Crystal	Symmetry	Case	Method	Remark	Result
ZrNi2Si2	I4/mmm	-2% biaxial strain in the (100) plane	r2SCAN	-	density of states N(E) averaged over approximately EF ± 0.2 eV 0.508 states/eV per atom; strain-induced change in total energy 11.44 meV per atom; ⟨σ∥⟩ (tension positive) -7.000 GPa
Ni5V	F-43m	in the TaNi5 lattice	r2SCAN	-	density of states N(E) averaged over approximately EF ± 0.2 eV 0.825 states/eV per atom
Co3VB2	P6/mmm	-	WC	-	density of states N(E) averaged over approximately EF ± 0.2 eV 0.808 states/eV per atom
NiPt2	C2/m	-	PBEsol	-	density of states N(E) averaged over approximately EF ± 0.2 eV 1.690 states/eV per atom; spin polarization P close to the Fermi level -34.60 %; maximum local spin moment 0.644 μB
SnNi2Co	P4/mmm	in the RhNi2Sn lattice	PBEsol	-	density of states N(E) averaged over approximately EF ± 0.2 eV 1.171 states/eV per atom; avg. Fermi velocity vF 1.494 10⁵ m/s; spin polarization P close to the Fermi level -76.86 %; maximum local spin moment 0.931 μB
Al3Ni4W	I4/mmm	-	PBEsol	-	density of states N(E) averaged over approximately EF ± 0.2 eV 0.525 states/eV per atom
GaRu4Y4	C2/m	in the Y4Co4Ga lattice	PBEsol	-	density of states N(E) averaged over approximately EF ± 0.2 eV 0.956 states/eV per atom; G_Hill 41.52 GPa; VRH Young's modulus 113.7 GPa; Poisson's ratio (Hill) 0.369; aggregate compressional wave velocity VP 4.886 km s⁻¹; polycrystalline shear wave velocity 2.228 km s⁻¹
ZrGe2	P4/nmm	-	rSCAN	-	density of states N(E) averaged over approximately EF ± 0.2 eV 0.784 states/eV per atom; energy relative to the P6222 phase 135.3 meV per atom
Fe2TiSi3	Cmmm	-	r2SCAN	-	density of states N(E) averaged over approximately EF ± 0.2 eV 0.615 states/eV per atom; G_Hill 88.87 GPa; VRH Young's modulus 226.8 GPa; Poisson's ratio (Hill) 0.276; aggregate compressional wave velocity VP 7.682 km s⁻¹; polycrystalline shear wave velocity 4.272 km s⁻¹
Pd3Ru2Co	R32	-	PBEsol	-	density of states N(E) averaged over approximately EF ± 0.2 eV 1.394 states/eV per atom; spin polarization P close to the Fermi level -17.85 %; maximum local spin moment 1.769 μB
Cu2NiCo3	Amm2	-	PBEsol	-	density of states N(E) averaged over approximately EF ± 0.2 eV 1.151 states/eV per atom; spin polarization P close to the Fermi level -70.19 %; maximum local spin moment 1.697 μB
ordered Mg0.875Zn0.125	P-6m2	+0.5% strain applied along the [1-100] axis	r2SCAN	doubtful	density of states N(E) averaged over approximately EF ± 0.2 eV 0.285 states/eV per atom
In3Au4Sb3	P3m1	-1% biaxial strain parallel to (0001)	PBEsol	-	density of states N(E) averaged over approximately EF ± 0.2 eV 0.367 states/eV per atom; strain-induced change in total energy 1.497 meV per atom; ⟨σ∥⟩ (tension positive) -1.007 GPa
GaAg7	Pmmm	-	HSE12s	-	density of states N(E) averaged over approximately EF ± 0.2 eV 0.241 states/eV per atom
Cu3Co	Cmmm	-	HISS	-	density of states N(E) averaged over approximately EF ± 0.2 eV 0.217 states/eV per atom; spin polarization P close to the Fermi level -10.03 %; maximum local spin moment 1.907 μB
Hf2Ge	I4/mcm	-	r2SCAN+D3(BJ)+SOC	-	density of states N(E) averaged over approximately EF ± 0.2 eV 0.365 states/eV per atom
Al4Pt2Ta2Nb	C222	under 4 GPa pressure	r2SCAN	-	density of states N(E) averaged over approximately EF ± 0.2 eV 0.762 states/eV per atom
Y2TiIrSi2	P-4m2	-	vdW-DF-cx	-	density of states N(E) averaged over approximately EF ± 0.2 eV 0.906 states/eV per atom; spin polarization P close to the Fermi level -1.23 %; maximum local spin moment 0.289 μB
MgIrSn2	Cmcm	-	r2SCAN	-	density of states N(E) averaged over approximately EF ± 0.2 eV 0.262 states/eV per atom
HgAsP	P3m1	-	PBEsol	-	density of states N(E) averaged over approximately EF ± 0.2 eV 0.160 states/eV per atom; avg. Fermi velocity vF 6.231 10⁵ m/s; G_Hill 10.54 GPa; VRH Young's modulus 27.46 GPa; elastic modulus C11 92.17 GPa; elastic modulus C12 21.77 GPa
CeHI2	R3m	-	rVV10+SOC	-	density of states N(E) averaged over approximately EF ± 0.2 eV 1.570 states/eV per atom; maximum local spin moment 0.929 μB; largest orbital moment magnitude on any atom 0.741 μB
AlAg7	Fm-3m	-	WC	-	density of states N(E) averaged over approximately EF ± 0.2 eV 0.211 states/eV per atom
Ge4SSeTe2	P-4m2	-	WC	-	density of states N(E) averaged over approximately EF ± 0.2 eV 0.316 states/eV per atom
NbO	P-6m2	-	SCAN	-	density of states N(E) averaged over approximately EF ± 0.2 eV 0.483 states/eV per atom; avg. Fermi velocity vF 6.490 10⁵ m/s